First-principles data

- Mg4Mn3S6Se [R3m]: HSE06 E_f -1.35 eV/atom
- LaNiRhSn2 [P4/nmm]: TM E_f -0.76 eV/atom
- orthorhombic CuPdRhZr [Pmmm]: HSE06 (remark: doubtful: it includes the strain energy of another functional's geometry) E_f -0.78 eV/atom
- tetragonal Ga₂CdO₄ [P4̄2m]: optB88-vdW (remark: doubtful: it includes the strain energy of another functional's geometry) E_f -1.70 eV/atom [measured: Ga2CdO4 (Fd-3m): formation enthalpy -1355 kJ/mol (298 K)]